## second intermediate in the aqueous cleavage of the Si-N bond of Si(NH2)3-NHSiH3 (a cluster model of silicon nitride) by water, 3 further explicit waters, in pure water, associative path; at this point: adduct
B3LYP-D4/C-PCM results
length of the Si–N bond to the leaving group: 2.047 angstrom
Si–O bond distance (new bond): 1.649 angstrom
bond angle between the newly attached and departing groups: 88 °

## the gas-phase dissociative electron attachment e⁻ + HfCl2I → HfClI + Cl⁻
B2GP-PLYP-D3(BJ)//ωB97X-D3(BJ) results
remark: not checked against measurements
reaction threshold energy from thermochemistry at 0 K: 1.71 eV

## amorphous oxide of In and Zn in the atomic ratio 1:3, O atom (bonded to 2 In and 2 Zn at 1.99 to 2.18 Å) (the higher in coupling of 2 such), pristine structure from quench run 3
HSE06 on r2SCAN geometries results
remark: such values missed their lab check; a learned potential made the glass
¹⁷O quadrupole coupling constant (C_Q): 1.54 MHz

## heavily doped InGaZnO4 (R3m) in which 3.1×10²¹ zirconium atoms per cm³ replace 25% of the indium atoms, layered Ga/Zn ordering, periodically repeated neutral impurities, r2SCAN lattice of the pure host crystal, spin-orbit coupling not included
r2SCAN results
remark: not checked against measurements
number of delocalised electrons contributed per dopant: 1

## amorphous HfO2 with 6.7 OH per 100 Å² of surface, reaction O-H* + Hf(NMe2)4 → O-Hf(NMe2)3* + HNMe2 (Hf(NMe2)4 = tetrakis(dimethylamido)hafnium) at a full inhibitor layer of 3-hexyne (bound by hexyne + H* → C6H11*; 2.5 per nm²), at a gas pressure of 10 Pa, in a 1.19 nm² simulation cell
transition-state theory on ωB97M-V//r2SCAN+rVV10 results
remark: not checked against measurements; a surface atom is drawn up, over an unknown barrier; an unconfirmed saddle; one patch of a glass that a learned potential made; the top may be a constrained point on the way into the layer; with estimated vibrations
lg(k/s⁻¹) for the reaction starting from the adsorbed state, 250 °C: -4.7

## Si, Sn_Si-Si_i, M_tot = 0 μ_B at q = +2, M_tot = 1 μ_B at q = +1
HSE06 + one-dimensional multiphonon theory results
remark: one charge is never the lowest (negative U); such values missed their lab check badly, and real capture can be far faster
direct multiphonon-emission cross section for valence-band hole capture at 300 K, q = +1: 3.5e-19 cm²
direct multiphonon-emission cross section for valence-band hole capture at 150 K, q = +1: 9.6e-21 cm²
direct multiphonon-emission cross section for valence-band hole capture at 450 K, q = +1: 2e-18 cm²
hole capture coefficient Cp at 300 K by direct multiphonon capture, initial charge state +1: 5.5e-12 cm³/s
Ea(σp) near 300 K, q = +1 before capture: 0.12 eV

## α-As2Te3 (C2/m, No. 12), point defect Y_As, 4i Wyckoff site, 3 Te neighbours, mean distance 2.67 Å, chemical potentials set to the elemental phases
HSE06 results
remark: a lower state may be missing; a hybrid suits this metal reservoir poorly; not checked against measurements
midgap formation energy: -3.68 eV
q minimizing the formation energy E_f(q) at EF = Eg/2 above the VBM: 0.00 e
E_f(q = 0, EF = E_VBM): -3.68 eV

## amorphous SiBCN with 8% H (modelled as Si28B24N54C8H10), one N2 molecule, at one cell's bottleneck, in a ring of 5 Si, 2 B and 7 N atoms, centred 1.59 Å from the nearest atom of the undisturbed glass, closest contact N to H 1.93 Å
r2SCAN+rVV10 results
remark: not checked against measurements; the glass is a bond-switching model; for the intact gas, which may also react with the glass
Ea for permeation (highest transition state on the easiest route through the glass vs. the free gas): 1.29 eV
activation energy for diffusion, from the most stable site to the top of the easiest path through the glass: 1.66 eV
permeation-barrier zero-point correction ΔE_ZPE: 0.06 eV